With r²SCAN, we obtain for Ba8RhPtAu2 (P2/m) a ΔH_f of -0.54 eV atom⁻¹.
With r²SCAN, we obtain for Ca2CuAu3 (Fmmm) a Fermi-level DOS projected onto Ca 3d orbitals (per eV per Ca atom) of 0.24, a Fermi-level DOS projected onto Cu 3d orbitals (per eV per Cu atom) of 0.060 and a Fermi-level DOS projected onto Au 5d orbitals (per eV per Au atom) of 0.040.
With r2SCAN+rVV10, we obtain for Na3Y3NpSe8 (R-3m) a principal component of the electric field gradient at the sodium site of -0.083 ×10²¹ V/m², a Na-site field-gradient asymmetry parameter of 0.08, an absolute value of eQV_zz/h at the sodium nucleus of 0.209 MHz, a highest NQR transition frequency for Na of 0.105 MHz, a principal component of the electric field gradient at the yttrium site of 1.04 ×10²¹ V/m² and an Y-site field-gradient asymmetry parameter of 0.64.
Calculations on YAg2Zn5 (Immm) with r²SCAN yield a wavelength of the dip in reflectivity of 430 nm and a R_min at the reflectivity dip of 53 %.
With r²SCAN, we obtain for Ca2ScMgO (P4/mmm) an average atomic basin volume of calcium from Bader analysis of 16.0 Å^3, an average atomic basin volume of scandium from Bader analysis of 25.1 Å^3, an average atomic basin volume of magnesium from Bader analysis of 40.2 Å^3 and an average atomic basin volume of oxygen from Bader analysis of 16.1 Å^3.
With r2SCAN+U, we obtain for CaCdUF8 (I-4m2) a NN U–F separation of 2.29 Å, a NN Cd–F separation of 2.34 Å and a NN Ca–F separation of 2.36 Å.
With r²SCAN, we obtain for Mn3Bi2Se2 (C2/m) an average atomic basin volume of manganese from Bader analysis of 13.7 Å^3, an average atomic basin volume of bismuth from Bader analysis of 33.1 Å^3 and an average atomic basin volume of selenium from Bader analysis of 28.6 Å^3.
With r²SCAN, we obtain for Mg3Rh2ZnIn3 (P-62m) a DOS at E_F of 0.45 per eV per atom.
Calculations on Mg2CoGe (P63/mmc) with r²SCAN yield a magnetization M of 0.00 μB per atom.
With r²SCAN, we obtain for FeRhIrPt (Pmmm) an elastic modulus c44 of 157 GPa, an elastic modulus c55 of 191 GPa and an elastic modulus c66 of 194 GPa.
With r²SCAN, we obtain for MnNi5Se (P4/mmm) a magnetization M of 0.00 μB per atom.
Calculations on Ti3PoCl7 (P3m1) with r2SCAN+U+rVV10 yield a size of the spin moment per titanium atom with spin-orbit interaction included of 0.87 μ_B and a net spin moment with SOC of 3.03 μB per formula unit.
Calculations on La2Fe3Ni (R-3m) with r²SCAN yield a principal component of the electric field gradient at the lanthanum site of -9.27 ×10²¹ V/m², a La-site field-gradient asymmetry parameter of 0.00, an absolute value of eQV_zz/h at the lanthanum nucleus of 46.2 MHz, a highest NQR transition frequency for La of 9.90 MHz, a principal component of the electric field gradient at the nickel site of -1.81 ×10²¹ V/m² and a Ni-site field-gradient asymmetry parameter of 0.00.
With r²SCAN, we obtain for MgRuRh6 (P4/mmm) an absolute value of eQV_zz/h at the ruthenium nucleus of 4.28 MHz and a highest NQR transition frequency for Ru of 1.28 MHz.
With r²SCAN, we obtain for YZr2Al6 (P6/mmm) a closest Al–Al contact distance of 2.52 Å, a NN Zr–Al separation of 3.04 Å and a NN Y–Al separation of 3.07 Å.
Calculations on K2ZrF6 (C2/c) with r2SCAN shifted to the HSE06 gap yield an energy at which direct absorption first reaches 1 per micrometre of 8.40 eV, a calculated onset–gap separation (E_onset − E_gap) of 0.40 eV, an energy at which direct absorption first reaches 10 per micrometre of 8.75 eV, a direct-transition absorption coefficient α(589 nm) of 0.00 per μm and a theoretical maximum power conversion efficiency of a 0.5 μm thick solar cell from direct absorption of 0.0 %.
With r²SCAN, we obtain for Sr2Ag2Zn (C2/m) a Fermi-level DOS projected onto Sr 4d orbitals (per eV per Sr atom) of 0.58, a Fermi-level DOS projected onto Ag 4d orbitals (per eV per Ag atom) of 0.026 and a Fermi-level DOS projected onto Zn 3d orbitals (per eV per Zn atom) of 0.004.
Calculations on KMnPuS3 (Cmcm) with r2SCAN+rVV10 yield a NN Mn–S separation of 2.34 Å, a NN Pu–S separation of 2.79 Å and a NN K–S separation of 3.23 Å.
With r2SCAN+U, we obtain for KV2(P2O7)2 (P-1) a ΔH_f of -2.54 eV atom⁻¹.
Calculations on Y4SbPTe2 (P2/m) with r2SCAN+rVV10 yield an yttrium 4d occupation number per atom of 2.1, an antimony 5s occupation number per atom of 1.5, a normalized first moment of the occupied Sb 5s projected density of states about E_F of -9.95 eV, an antimony 5p occupation number per atom of 3.9, a normalized first moment of the occupied Sb 5p projected density of states about E_F of -2.99 eV and a phosphorus 3p occupation number per atom of 4.0.
With r²SCAN, we obtain for Ca2NiAu3Ga4 (P-4m2) an incompressibility of 87 GPa.
With r²SCAN, we obtain for Ca8Au2Bi (C2/m) a bare Drude plasma energy of 2.29 eV, a lowest of the three principal unscreened plasma energies of 2.04 eV, a lowest plasmon energy ħω_pl of 10.32 eV, a localized surface plasmon resonance quality factor −ε_1/ε_2 at 633 nm of 0.59, a solar-weighted absorptance of an optically thick sample of 42 % and a luminous transmittance T_lum for a 10 nm thin film of 44 %.
Calculations on HfRh2Pt (P4/mmm) with r²SCAN yield an average volume per atom of 15.3 A^3/atom.
With r²SCAN, we obtain for MgNiP (P4/nmm) an incompressibility of 116 GPa.
Calculations on CsEuMgS3 (Cmcm) with r2SCAN+rVV10 yield a NN Mg–S separation of 2.41 Å, a NN Eu–S separation of 2.81 Å and a NN Cs–S separation of 3.53 Å.
Calculations on Ag2CuTeS4 (I-4) with r²SCAN yield an average volume per atom of 22.9 A^3/atom.
With r²SCAN, we obtain for AgGa2Sn2 (P4/mbm) a CIE L* of 92, a color coordinate a* of 1, a yellowness (b*) of -1 and a CIE 1976 a,b chroma of 2.
Calculations on Ca3Au9Zn2 (Immm) with r²SCAN yield a (ρλ)_max (worst transport axis) of 17.7 ×10⁻¹⁶ Ω m².
Calculations on Hg2MoF5 (C2/m) with HSE yield a maximum absolute site-projected moment within Mo spheres of 1.12 μ_B.
With r2SCAN+rVV10, we obtain for C4H8CuF2N2O2 (P21/c) a m_h* along a of 1.1 m0.
With HSE, we obtain for CaPaBr6 (C2/m) a calculated E_g^dir of 3.23 eV.
With r²SCAN, we obtain for Ba3GeO5 (P4/ncc) a m_e* in the ab plane of 0.48 m0 and an electron effective mass m_e* along the c direction of 0.41 m0.